First-principles data

r2SCAN meta-GGA gives Sb2(SO4)3 (space group P21/c) an effective mass of electrons of 2.10 m_e. r2SCAN meta-GGA predicts that AgCd₃PS₆ (space group Cc, no. 9) has an effective mass of electrons of 0.43 m_e. r2SCAN meta-GGA predicts that sodium orthonitrate (Na₃NO₄) (space group Pbca, no. 61) has an effective mass of electrons of 0.54 m_e. r2SCAN+rVV10 predicts that C₄H₈N₂O₃ (space group P2₁, no. 4) has an effective mass of electrons of 3.10 m_e. r2SCAN+rVV10 predicts that CaLaCuSe₃ (space group Cmcm, no. 63) has an effective mass of electrons of 0.81 m_e. r2SCAN+rVV10 gives NpSe₂BrCl (space group P1̄, no. 2) an effective mass of electrons of 8.70 m_e. r2SCAN+rVV10 predicts that CaSnSiS4 (space group P21/m) has an effective mass of electrons of 0.90 m_e. r2SCAN+rVV10 predicts that K₂SnSb₂Se₆ (space group P3̄, no. 147) has an effective mass of electrons of 0.51 m_e. r2SCAN+rVV10 gives Cs₂PdBr₂F₂ (space group Pmm2, no. 25) an effective mass of electrons of 1.50 m_e. r2SCAN+U gives PbCoOsO6 (space group P312) an effective mass of electrons of 0.81 m_e. r2SCAN meta-GGA gives KLiP2O6 (space group C2/c) an effective mass of electrons of 0.57 m_e. r2SCAN meta-GGA gives Na3Mn2US6 (space group C2/m) an effective mass of electrons of 8.80 m_e. r2SCAN+U predicts that Ba3Ti20O40 (space group C2/m) has an effective mass of electrons of 12.00 m_e. r2SCAN+rVV10 predicts that BiIn₂AlS₆ (space group C2/c, no. 15) has an effective mass of electrons of 0.53 m_e. r2SCAN+rVV10 predicts that KNaTe (space group Pnma, no. 62) has an effective mass of electrons of 0.25 m_e. r2SCAN+rVV10 gives PdC10N2H10Cl2 (space group P-1) an effective mass of electrons of 8.30 m_e. r2SCAN meta-GGA predicts that Y₆BiO₁₂ (space group R3̄, no. 148) has an effective mass of electrons of 7.70 m_e. r2SCAN meta-GGA gives K4SrSi3O9 (space group Ama2) an effective mass of electrons of 0.49 m_e. r2SCAN+U predicts that RbK₂VF₅ (space group Immm, no. 71) has an effective mass of electrons of 0.59 m_e. r2SCAN+U+rVV10 gives CsPb₂MnCl₈ (space group P1̄, no. 2) an effective mass of electrons of 39.00 m_e. r2SCAN+rVV10 gives CuHgMnSnSe₄ (space group I4̄, no. 82) an effective mass of electrons of 0.82 m_e. r2SCAN+rVV10 gives NiSb₂Se₄ (space group C2/m, no. 12) an effective mass of electrons of 0.90 m_e. r2SCAN+rVV10 gives CsK₃Cu₂As₂ (space group Pm, no. 6) an effective mass of electrons of 0.38 m_e. r2SCAN+rVV10 gives C₂H₈MnN₁₀ (space group P2₁, no. 4) an effective mass of electrons of 2.70 m_e. r2SCAN+rVV10 predicts that NaSr₂AcTe₄ (space group P2/m, no. 10) has an effective mass of electrons of 0.42 m_e. r2SCAN+rVV10 gives C8H16HgMnN12S8 (space group I-4) an effective mass of electrons of 4.90 m_e. r2SCAN+U gives K2Co3ScF12 (space group C2/m) an effective mass of electrons of 26.00 m_e. r2SCAN+U predicts that Ra2FeTaO6 (space group Fm-3m) has an effective mass of electrons of 3.70 m_e. r2SCAN meta-GGA predicts that BiMg₂ZrO₆ (space group R3, no. 146) has an effective mass of electrons of 1.30 m_e. r2SCAN meta-GGA predicts that Ag₂PdO₂ (space group C2/m, no. 12) has an effective mass of electrons of 0.74 m_e. r2SCAN meta-GGA gives Li7B18Cl (space group Amm2) an effective mass of electrons of 0.39 m_e. r2SCAN meta-GGA gives MnTeS (space group F4̄3m, no. 216) an effective mass of electrons of 1.10 m_e.